First-principles data

Within PBEsol on rescaled r2SCAN geometries, a free-standing 2.94 nm thick (11-20) film of TaN [P-6m2] (20 atomic layers) (remark: not checked against measurements) is found to have an E − E$_{bulk}$ per atom at 0 K of 0.158 eV atom⁻¹ and a surface excess energy based on nominal area at 0 K of 3.47 J m-2.
A free-standing 0.78 nm diameter [100] nanowire of TiSi2 [Cmcm] (12 atoms per repeat, as Ti4Si8) was studied in DFT-r2SCAN (remark: not checked against measurements; magnetic here, unlike the bulk, perhaps spuriously), where its E − E$_{bulk}$ per atom at 0 K equals 0.955 eV atom⁻¹ and its surface excess energy based on nominal area at 0 K equals 2.11 J m-2.
An isolated [110] nanowire with a diameter of 0.43 nm, made of trimolybdenum silicide (Mo$_3$Si) [No. 223] (wire stoichiometry Mo$_5$Si$_2$, 7 atoms in the 1D unit cell) was studied in RPBE on rescaled r2SCAN geometries (remark: not checked against measurements), where its E − E$_{bulk}$ per atom (0 K, μ of excess atoms set to that of diamond-cubic Si) equals 2.138 eV atom⁻¹ and its excess energy per unit nominal surface area at 0 K with diamond-structure silicon as the reference for surplus atoms equals 2.51 J m-2.
Within RPBE on rescaled r2SCAN geometries, an isolated [2$\bar{1}$$\bar{1}$0] nanowire with a diameter of 0.47 nm, made of titanium (Ti) [No. 194] (3 atoms per unit cell) (remark: not checked against measurements) is found to have an E − E$_{bulk}$ per atom at 0 K of 1.806 eV atom⁻¹ and a surface excess energy based on nominal area at 0 K of 1.94 J m-2.
Within PBEsol on rescaled r2SCAN geometries, an isolated [010] nanowire with a diameter of 0.81 nm, made of dinickel silicide (Ni$_2$Si) [No. 62] (wire stoichiometry Ni$_{12}$Si$_6$, 18 atoms in the 1D unit cell) (remark: not checked against measurements; partly reconstructed from the ideal cut) is found to have an E − E$_{bulk}$ per atom at 0 K of 0.802 eV atom⁻¹ and a surface excess energy based on nominal area at 0 K of 2.46 J m-2.
Within RPBE on rescaled r2SCAN geometries, an isolated [001] nanowire with a diameter of 1.56 nm, made of zirconium disilicide (ZrSi$_2$) [No. 63] (wire stoichiometry Zr$_{14}$Si$_{28}$, 42 atoms in the 1D unit cell) (remark: not checked against measurements; partly reconstructed from the ideal cut) is found to have an E − E$_{bulk}$ per atom at 0 K of 0.418 eV atom⁻¹ and a surface excess energy based on nominal area at 0 K of 1.54 J m-2.
An isolated 0.85 nm thick (110) slab of AlOs [No. 221] (thickness of 4 atomic planes) was studied in DFT-r2SCAN (remark: not checked against measurements), where its E − E$_{bulk}$ per atom at 0 K equals 0.517 eV atom⁻¹ and its surface excess energy based on nominal area at 0 K equals 2.61 J m-2.
An isolated [110] nanowire with a diameter of 1.83 nm, made of ruthenium aluminide (RuAl) [No. 221] (wire stoichiometry Al$_{42}$Ru$_{42}$, 84 atoms in the 1D unit cell) was studied in DFT-r2SCAN (remark: not checked against measurements; magnetic here, unlike the bulk, perhaps spuriously), where its E − E$_{bulk}$ per atom at 0 K equals 0.493 eV atom⁻¹ and its surface excess energy based on nominal area at 0 K equals 2.73 J m-2.
An isolated 1.16 nm thick (110) slab of Al$_2$Sc [No. 227] (9 atomic planes, top and bottom surfaces terminated by aluminum) was studied in RPBE on rescaled r2SCAN geometries (remark: not checked against measurements), where its per-atom excess energy E$_{exc}$ vs. bulk (0 K, extra atoms vs. Al metal) equals 0.241 eV atom⁻¹ and its excess energy per unit nominal surface area at 0 K with metallic aluminum as the reference for surplus atoms equals 1.21 J m-2.
An isolated 1.86 nm thick (110) slab of ruthenium monosilicide (RuSi) [No. 221] (thickness of 9 atomic planes) was studied in PBEsol on rescaled r2SCAN geometries (remark: not checked against measurements), where its E − E$_{bulk}$ per atom at 0 K equals 0.158 eV atom⁻¹ and its surface excess energy based on nominal area at 0 K equals 1.90 J m-2.